DFT-r2SCAN run on trigonal Sr2SnSe3 (space group P-3m1) finished: atomic volume = 30.0 Å3/atom